Calculated properties

formula, case, functional, remark, thermochemical reaction threshold ΔE(0 K) [eV]
gas-phase dissociative electron attachment e⁻ + MgCp(iPr) → MgCp⁻ + iPr, -, r²SCAN-D4//ωB97X-D3(BJ), not checked against measurements, 1.14
the gas-phase dissociative ionization e⁻ + BCl(NMe2)2 → B(NMe2)2⁺ + Cl + 2 e⁻, -, CCSD(T)//ωB97X-D3(BJ), not checked against measurements, 10.14
gas-phase dissociative ionization e⁻ + NbCl4(OtBu) → NbCl4 + OtBu⁺ (rearranged) + 2 e⁻, -, PBE0-D3(BJ)//ωB97X-D3(BJ), not checked against measurements, 9.25
gas-phase dissociative ionization e⁻ + Si(iBu)F3 → Si(iBu)F2 + F⁺ + 2 e⁻, -, CCSD(T)//ωB97X-D3(BJ), not checked against measurements, 24.44
gas-phase dissociative ionization e⁻ + Co(CO)(NO)(thf) → Co(NO)(thf)⁺ + CO + 2 e⁻, thf: tetrahydrofuran, ωB97M-V//ωB97X-D3(BJ), not checked against measurements; spin-contaminated; a ground state's spin is unsure, 7.04
gas-phase ion-pair formation e⁻ + SeH(NEt2) → Se(NEt2)⁺ + H⁻ + e⁻, -, r²SCAN-D4//ωB97X-D3(BJ), not checked against measurements, 9.39
the gas-phase dissociative ionization e⁻ + CoCl2(NHMe2) → CoCl(NHMe2)⁺ + Cl + 2 e⁻, -, CCSD(T)//ωB97X-D3(BJ), not checked against measurements, 10.86
gas-phase dissociative electron attachment e⁻ + SiMe3(NEtMe) → SiMe2(NEtMe) + CH3⁻, -, CCSD(T)//ωB97X-D3(BJ), not checked against measurements, 3.80
the gas-phase dissociative electron attachment e⁻ + Ti(OMe)4(SMe2) → Ti(OMe)3(SMe2)⁻ (as loosely held pieces) + OCH3, -, B2GP-PLYP-D3(BJ)//ωB97X-D3(BJ), not checked against measurements, 4.21
the gas-phase dissociative electron attachment e⁻ + SiCl(OMe)3 → SiCl(OMe)2 + OCH3⁻, -, CCSD(T)//ωB97X-D3(BJ), not checked against measurements, 3.80
reaction YCl₂(NiPr₂)(g) + e⁻ → YCl₂⁻(g) + NiPr₂(g), -, PBE0-D3(BJ)//ωB97X-D3(BJ), not checked against measurements, 2.44
gas-phase dissociative ionization e⁻ + SbCl2(OSiMe3) → SbCl2⁺ + OSiMe3 + 2 e⁻, -, r²SCAN-D4//ωB97X-D3(BJ), not checked against measurements, 12.01
gas-phase ion-pair formation e⁻ + La(SiMe3)Cl2 → La(SiMe3)Cl⁺ (rearranged) + Cl⁻ + e⁻, -, ωB97M-V//ωB97X-D3(BJ), not checked against measurements, 7.06
gas-phase dissociative ionization e⁻ + PH(NEtMe)2 → PH(NEtMe) + NEtMe⁺ (rearranged) + 2 e⁻, -, r²SCAN-D4//ωB97X-D3(BJ), not checked against measurements, 7.86
gas-phase dissociative ionization e⁻ + PMe2(OiPr) → PMe2 + OiPr⁺ (rearranged) + 2 e⁻, -, CCSD(T)//ωB97X-D3(BJ), not checked against measurements, 9.41
gas-phase ion-pair formation e⁻ + Se(NEtMe)2 → Se(NEtMe)⁻ + NEtMe⁺ (rearranged) + e⁻, -, r²SCAN-D4//ωB97X-D3(BJ), not checked against measurements, 5.49
gas-phase dissociative electron attachment e⁻ + SiMe3(StBu) → SiMe3 + StBu⁻, -, CCSD(T)//ωB97X-D3(BJ), not checked against measurements, 1.80
gas-phase dissociative ionization e⁻ + Co(CO)2(NO)(NMe3) → Co(CO)(NO)(NMe3)⁺ + CO + 2 e⁻, -, ωB97M-V//ωB97X-D3(BJ), not checked against measurements; far from the other functionals; spin-contaminated, 7.37
gas-phase dissociative ionization e⁻ + SiCl2(SMe) → SiCl2 + SMe⁺ (rearranged) + 2 e⁻, -, ωB97M-V//ωB97X-D3(BJ), not checked against measurements, 9.62
the gas-phase dissociative ionization e⁻ + SiCl3(iPr-amd) → SiCl2(iPr-amd)⁺ + Cl + 2 e⁻, "iPr-amd: N,N'-diisopropylacetamidinato", B2GP-PLYP-D3(BJ)//ωB97X-D3(BJ), not checked against measurements, 9.00
gas-phase dissociative electron attachment e⁻ + Pt(CO)3(PMe3) → Pt(CO)2(PMe3)⁻ + CO, -, r²SCAN-D4//ωB97X-D3(BJ), not checked against measurements, 0.21
gas-phase dissociative ionization e⁻ + CrCp(CO)2(NO) → CrCp(CO)(NO)⁺ + CO + 2 e⁻, -, B2GP-PLYP-D3(BJ)//ωB97X-D3(BJ), not checked against measurements; the double hybrid and the other functionals disagree; a ground state's spin is unsure, 10.85
gas-phase dipolar dissociation e⁻ + W(CO)₅(py) → W(CO)₅⁻ + py⁺ + e⁻, py: pyridine, r²SCAN-D4//ωB97X-D3(BJ), not checked against measurements, 8.13
gas-phase dissociative ionization e⁻ + InMe2(dmp) → InMe2⁺ + dmp + 2 e⁻, dmp: 3-dimethylaminopropyl, CCSD(T)//ωB97X-D3(BJ), not checked against measurements, 9.22